DFT results

Compound & Space group & Case & Functional & Result \\
\hline
Y$_{2}$Sc$_{2}$InN$_{5}$ & R3m, rhombohedral & -1.5% biaxial strain in the (11-20) plane & AM05 & volume 12.5 Å³ per atom \\
AlGaN2 & P4/mmm & - & HSE03+SOC & calculated min. direct gap 3.398 eV \\
ordered InTe$_{0.25}$Se$_{0.25}$S$_{0.5}$ & #156 & +1% isotropic strain within the (0001) plane & PBE+D3(BJ) & strain-induced change in total energy 1.259 meV per atom; mean in-plane stress (negative in compression) 0.694 GPa \\
CdGe2SiTe5 & P3m1 & -1.6% biaxial strain in the (0001) plane & rev-vdW-DF2 & out-of-plane strain ε$_{⊥}$ for the (0001) orientation 2.905 % \\
SnBrI & - & 2D sheet, on the lattice of PbBrI & DFT-PBE & CBM effective mass 0.30 m0 \\
Ba$_{3}$TaTi$_{2}$O$_{9}$ & Cmmm, orthorhombic & -0.5% uniaxial strain along [001] & SevenNet-l3i5 (machine-learned potential) & strain-induced change in total energy 0.246 meV per atom; tension-positive uniaxial stress -1.143 GPa \\
CaAl$_{2}$ZrO$_{6}$ & Imm2, orthorhombic & - & DFT-PBEsol & ρ 4.711 g/cm^3; average nearest-neighbor distance 1.936 Å; unit cell dimension a 5.202 Å; lattice parameter b 7.399 Å; unit-cell parameter c 5.151 Å; ⟨d⟩ from the Ca site to its 5 NNs 2.338 Å \\
Pb$_{4}$Bi$_{2}$O$_{9}$ & P$\bar{3}$m1, trigonal & - & MACE-MPA-0 (machine-learned potential) & formation energy from the elements -1.06 eV per atom \\
Ga$_{2}$AsSb & Pmc2$_{1}$, orthorhombic & -2% uniaxial strain along [100] & DFT-PBE & unit cell dimension a 4.138 Å; lattice parameter b 7.344 Å; unit-cell parameter c 6.967 Å; ρ 5.272 g/cm^3; average nearest-neighbor distance 2.534 Å; shortest As–X distance (X in the first shell) 2.493 Å \\
ZrCo6Ge3Si3 & P-6m2 & - & DFT-PBE & volume 12.7 Å³ per atom \\
Cd3SSeTe & Cm & - & PET-OMAD-S+D3(BJ) (machine-learned potential) & volume 27.9 Å³ per atom \\
ZrSi$_{2}$O$_{6}$ & C2, monoclinic & +2% uniaxial strain along [100], other dimensions held & DFT-PBE & strain-induced change in total energy 1.569 meV per atom; tension-positive uniaxial stress 1.941 GPa \\
In$_{2}$GaP$_{3}$ & P3m1, trigonal & +0.5% biaxial strain in the (0001) plane & GLLB-SC & CBM effective mass 0.11 m0 \\
GaAl$_{6}$As$_{7}$ & R3m, rhombohedral & - & PET-MAD-S 1.6 (machine-learned potential) & volume 22.9 Å³ per atom \\
B-type Y$_{2}$O$_{3}$ & - & - & MACE-MPA-0+D3(BJ) (machine-learned potential) & ΔE relative to P$\bar{3}$m1 -14.32 meV per atom \\
Pt$_{2}$SSe$_{3}$ & P3m1, trigonal & - & PBE+D3(BJ) & formation energy from the elements -0.39 eV per atom \\